Simulation summary

NiAl (space group Pm-3m), Cu migration by the vacancy mechanism, on Al's site, paired with a vacancy of Al by r2SCAN meta-GGA → Bader charge of Cu (at the transition state) 0.10 e, magnetic moment of Cu (at the transition state) 0.0 μB, relaxation volume (at the transition state) -1.1 Å³, shortest Cu-Ni distance (at the transition state) 2.29 Å
isolated Y⁰–Re⁰ atom pair, lowest electronic state found, relative to the separated-atom limit by scalar-relativistic ωB97M-V (remark: not checked against measurements) → interaction energy (0.8 Å apart) 605.8 eV, interaction energy (0.9 Å apart) 366.2 eV, interaction energy (1 Å apart) 222.9 eV
low-density amorphous InGaZnO4 (5.53 g/cm³), O atom (neighbours Ga at 1.80 Å (which has 4 O), Ga at 1.90 Å (4 O), Zn at 2.01 Å (5 O); 3.42 Å from the defect) at an O vacancy holding two H (charge 0; as two H on metals; the missing O was bonded to 4 In; nearest metals In at 2.1 Å, In at 2.3 Å, In at 2.3 Å, In at 2.5 Å and Zn at 3.5 Å) by r²SCAN ΔSCF (remark: not checked against measurements; a learned potential made the glass; the structure isn't a minimum in HSE06) → core-level O 1s binding-energy shift (relative to its element's mean in the defect-free film) -0.08 eV
amorphous HfSiO4, reaction Hf-O + H2O → Hf-OH + H-O of one molecule with one Hf-O bond, mean over 3 typical bonds by r²SCAN+rVV10 (remark: barely checked against measurements; a learned potential made the glass; probably about 0.2 eV too low, to judge by coupled cluster on molecules; the search is unsure in glasses with a metal; many such bonds gave no path; at some sites the attacked bond doesn't fully break) → transition-state energy (relative to the free gas and the empty glass) 0.27 eV
F/Si(100)-(2×1) with F-Si-Si-F dimers, etch step (*Si)SiF3 + H2O(g) → *SiH + SiF3(OH)(g) (H2O breaking the last Si-Si back bond; once the site has reacted with 2 F2), 1.18 nm² slab model by HSE06-D3(BJ)//r²SCAN+rVV10 with a ωB97M-V cluster correction (remark: not checked against measurements) → adsorption energy before reaction (negative if bound) -0.33 eV
a-Ga-Zn-O (cation ratio Ga:Zn = 1:5), Zn atom (bonded to 4 O; 2.51 Å from the defect) at an O vacancy holding two H (charge +2; as one H on metal and a hydroxyl; the missing O was bonded to 4 Zn; nearest metals Zn at 2.1 Å, Zn at 2.2 Å, Zn at 2.3 Å, Zn at 2.8 Å and Zn at 3.7 Å) by HSE06 on r²SCAN geometries (remark: such values missed their lab check; a learned potential made the glass) → quadrupole coupling C_Q of ⁶⁷Zn -36.1 MHz
tetragonal Hf0.5Zr0.5O2:Ge (P42/nmc, Ge at 3.12% of cations), zero stress, one Zr16Hf15GeO64 special quasirandom structure (SQS) by r²SCAN+rVV10 → volume per cation site 33.20 Å³
silicon(IV) oxide (SiO2) (space group #152), α-quartz phase, tensile loading in the [2-1-13] direction, remaining stresses relaxed to zero by r2SCAN meta-GGA (remark: the indices depend on the axes' setting, which may be turned 180° about c from the usual one) → volume change (at 1% tensile strain) 0.9 %, volume change (at 2.5% tensile strain) 2.2 %, volume change (at 5% tensile strain) 4.9 %, volume change (at 6.2% tensile strain) 6.2 %, volume change (at 6.6% tensile strain) 6.5 %, volume change (at 6.9% tensile strain) 6.7 %
atomic F adsorbed on bare CoSi2(111), ending in a Si-Co-Si trilayer, 0.91/nm² coverage by r²SCAN+rVV10 → deformation energy of the surface 0.14 eV, interaction energy of the deformed adsorbate and surface -5.09 eV, nonlocal dispersion term of the adsorption energy -0.06 eV, zero-point energy change on adsorption 0.06 eV, highest harmonic wavenumber of the adsorbate 839 cm-1
GaN(0001), with three F for every four top Ga atoms, reaction Ga* + F* + Sn(acac)2(g) → Ga(acac)* + SnF(acac)(g) at a top Ga atom (originally bonded to 3 N and 3 F), A = 1.40 nm² per surface cell by RPBE//r²SCAN+rVV10 (remark: not checked against measurements; the polar slab has an unscreened field) → reaction energy of the ligand's uptake -1.13 eV
In-Ga-Zn oxide (amorphous, 1:2:1 metal atomic ratio), O atom (neighbours Ga at 1.81 Å (which has 4 O), Zn at 1.95 Å (4 O), In at 2.28 Å (4 O); 3.19 Å from the defect) at an O vacancy (charge 0; the missing O was bonded to 1 In and 2 Ga; nearest metals Ga at 1.4 Å, In at 1.7 Å, Ga at 2.9 Å, Zn at 3.3 Å and Ga at 3.4 Å) by LAK with a full core hole on r²SCAN geometries (remark: such values missed their lab check; a learned potential made the glass) → shift of the onset of the O K-edge absorption (relative to the same atom without the defect) -0.46 eV, shift of the centroid of the O K-edge absorption (relative to the same atom without the defect) 0.04 eV
the reaction SiHCH3* → CH3* + SiH* on Si-terminated hexagonal MoSi2(10-11) by harmonic transition-state theory on RPBE//rev-vdW-DF2 → log10 of the forward rate constant in s⁻¹ (200 °C) -0.1, log10 of the forward rate constant in s⁻¹ (300 °C) 2.1, log10 of the forward rate constant in s⁻¹ (400 °C) 3.6, log10 of the backward rate constant in s⁻¹ (300 °C, per site at unit coverages) 0.4
removal of one iodine atom from an isolated NbI5 molecule to leave NbI4 by r²SCAN-D4//ωB97X-D3(BJ) (remark: not checked against measurements) → bond dissociation energy at 0 K 1.46 eV
elementary step MoHO2Cl* + H* → MoO2Cl* + H2* on Mo(110) by rev-vdW-DF2 (remark: this method missed its lab check) → activation barrier from the separately adsorbed reactants 1.24 eV
p(2×2)-O/Ir(111) (0.25 ML, fcc hollow), N atom (bonded to 2 C and Hf; N-C 1.45 Å, N-Hf 2.09 Å) of intact adsorbed HfCp(NMe2)3, adsorption density 0.98 nm⁻² by RPBE ΔSCF on r²SCAN+rVV10 geometries (remark: not checked against measurements; the hole is probably overscreened in this small cell; a charge-transfer final state, so the main line may lie higher) → core-level N 1s binding-energy shift (relative to N bonded to 2 C and Hf in gaseous HfCp(NMe2)3, after adding the adsorbate-free surface's work function) 0.19 eV
gas-phase reaction TeI → Te + I by PBE0-D3(BJ) (remark: spin-orbit coupling is treated only roughly) → Te-I distance to the leaving ligand in the reactant 2.644 Å, total Wiberg-Mayer bond order to the leaving ligand 1.20, relaxed force constant of the bond that breaks 190 N/m, Bader charge on the leaving ligand in the reactant -0.16 e, electronic dissociation energy to unrelaxed fragments 221 kJ/mol
clean (10-10) face of GaN, neutral Sc atom on Ga's site, lateral cell area of 1.32 nm² by ωB97M-V//r²SCAN+rVV10 (remark: r2SCAN+rVV10 missed its lab check) → segregation energy from the sixth atomic layer to the top atomic layer (negative if favourable) -0.54 eV, segregation energy from the sixth atomic layer to the second atomic layer (negative if favourable) -0.17 eV, segregation energy from the sixth atomic layer to the third atomic layer (negative if favourable) -0.06 eV, segregation energy from the sixth atomic layer to the fourth atomic layer (negative if favourable) 0.00 eV
AlCl3···(CH3)2NNH2 reactant complex on the gas-phase protonolysis pathway to Al(CH3N(CH3)NH)Cl2 + HCl, multiplicity = 1 by ωB97X-D3(BJ) → entropy at 298 K and 1 bar relative to the separated reactants -179.4 J/(mol K), total Hirshfeld charge on the first reactant's atoms -0.34 e
gaseous SbH2(tBu)⁻, doublet, anion of: (tert-butyl)dihydridoantimony by ωB97X-D3(BJ) (remark: the ion is at best metastable) → zero-point energy 3.558 eV
tetragonal (P42/nmc) Hf0.5Zr0.5O2 with Gd on 6.25% of the cation sites and compensating vacancies on 1.56% of the O sites, clamped to the polar phase's (111) plane at -3% biaxial strain, in its own lowest orientation, one quasi-random Hf15Zr15Gd2O63 cell by DFT-LDA (remark: not checked against measurements; the tetragonal cell is distorted, and is tetragonal only on average) → shortest edge of the pseudocubic cell 5.050 Å, middle edge of the pseudocubic cell 5.067 Å, longest edge of the pseudocubic cell 5.102 Å
In-Ga-Zn oxide (amorphous, 1:4:1 metal atomic ratio), Ga atom (bonded to 4 O; 3.92 Å from the defect) at an O vacancy holding two H (charge +2; as one H on metal and a hydroxyl; the missing O was bonded to 1 In and 2 Ga; nearest metals Ga at 1.6 Å, Ga at 2.0 Å, In at 2.6 Å, Ga at 3.2 Å and Ga at 3.3 Å) by r2SCAN meta-GGA (remark: not checked against measurements; a learned potential made the glass; without the cell's charged background, about 0.2 eV higher per unit of positive charge; with the core hole its sign may differ) → initial-state Ga 1s binding-energy shift (relative to its element's mean in the defect-free film) 0.40 eV, initial-state Ga 1s binding-energy shift (relative to the same atom without the defect) 0.15 eV
amorphous In-Zn oxide (In:Zn = 1:1), O atom (bonded to 3 In and 1 Zn; 3.98 Å from the defect) at an O vacancy (charge 0; the missing O was bonded to 2 In and 2 Zn; nearest metals Zn at 1.6 Å, In at 2.0 Å, Zn at 2.1 Å, In at 2.3 Å and Zn at 3.4 Å) by LAK on r²SCAN geometries (remark: such values missed their lab check; a learned potential made the glass; it may ionize in a larger cell) → quadrupole coupling C_Q of ¹⁷O -2.14 MHz
adatom of F on the S face of free-standing Janus 2H-MoSSe monolayer by dielectric-dependent range-separated hybrid r²SCAN → most stable charge with Fermi level in mid gap 0.00 e, highest stable charge 1 e, lowest stable charge -1 e
bulk ZnO (P63mc) in which niobium occupies 6.25% of the zinc positions (impurity density 2.6×10²¹ cm⁻³), non-SOC calculation, ordered array of neutral impurities, host at its undoped r2SCAN lattice constants by HSE06 on r²SCAN geometries (remark: not checked against measurements) → dopant scattering potential for electrons (rms matrix element times cell volume, between states 0.60 Å⁻¹ apart and 1.05 eV from the band edge) 9 eV Å³